Simulation summary

DFT (PBEsol) run on cubic Pt7Ge (platinum germanide) (Fm-3m) finished: bulk modulus = 261 GPa
r2SCAN meta-GGA run on tetragonal Hf3V2C3N2 (I4/mmm), on the lattice of Hf3Nb2C3N2 finished: bulk modulus = 192 GPa
DFT (PBEsol) run on monoclinic Au2CdSiS3Se (Cm) finished: bulk modulus = 49 GPa
HSE06 hybrid DFT run on tetragonal Na2SnMoN4 (sodium tin molybdenum nitride) (I-4) finished: bulk modulus = 73 GPa
PET-MAD-S 1.6+D3(BJ) (machine-learned potential) run on orthorhombic MgCdHgSe3 (magnesium cadmium mercury selenide) (C2221) finished: bulk modulus = 48 GPa
MACE-MPA-0 (machine-learned potential) run on monoclinic Ag7AuIn2Sb (silver gold indium antimonide) (Cm) finished: bulk modulus = 72 GPa
DFT (PBEsol) run on cubic Ba2CdSeO6 (Fm-3m) finished: bulk modulus = 128 GPa
r2SCAN meta-GGA run on cubic MgNbNi2 intermetallic (Fm-3m) finished: bulk modulus = 159 GPa
HSE06 hybrid DFT run on tetragonal MgLa2 intermetallic (I4/mmm) finished: bulk modulus = 27 GPa
PET-OMat-S (machine-learned potential) run on TiTaMoIr (F-43m) finished: bulk modulus = 225 GPa
PET-OMat-S (machine-learned potential) run on monoclinic InNi3Sn3 intermetallic (Cm) finished: bulk modulus = 97 GPa
MACE-MPA-0 (machine-learned potential) run on tetragonal Y5NiTe4 (yttrium nickel telluride) (I4/m), on the lattice of Y5NiSe4 finished: bulk modulus = 113 GPa
PET-OMat-S (machine-learned potential) run on hexagonal CaAuSb (calcium gold antimonide) (P63mc) finished: bulk modulus = 46 GPa
DFT (PBEsol) run on tetragonal Gd2Zn2In intermetallic (P4/mbm) finished: bulk modulus = 66 GPa
r2SCAN meta-GGA run on trigonal CsHgAlCl6 (cesium mercury aluminum chloride) (P312) finished: bulk modulus = 19 GPa
r2SCAN meta-GGA run on hexagonal ordered Hf2CTe0.5Se0.5 (P-6m2) finished: bulk modulus = 159 GPa
DFT (PBEsol) run on AuCu4Ni2 (P-1) finished: bulk modulus = 186 GPa
r2SCAN meta-GGA run on cubic TiPtPb intermetallic (F-43m), on the lattice of HfPtPb finished: bulk modulus = 99 GPa
PET-OMat-S (machine-learned potential) run on tetragonal Nb3Ag intermetallic (P4/nmm) finished: bulk modulus = 144 GPa
MACE-MPA-0 (machine-learned potential) run on rhombohedral ordered Cd0.8Zn0.2O (R3m) finished: bulk modulus = 93 GPa
DFT-LDA run on tetragonal FeNi6Cu intermetallic (P4/mmm) finished: bulk modulus = 243 GPa
r2SCAN meta-GGA run on tetragonal NaGaS2 (sodium gallium sulfide) (I-42d) finished: bulk modulus = 39 GPa
PET-OMat-S (machine-learned potential) run on orthorhombic CoRh intermetallic (Pnma) finished: bulk modulus = 119 GPa
DFT (PBEsol) run on hexagonal niobium monotelluride (NbTe) (P63/mmc) finished: bulk modulus = 130 GPa